First-principles data

- Al3Fe4Si [I4/mmm, no. 139]: r2SCAN, from the optical spectrum intraband plasma frequency 4.61 eV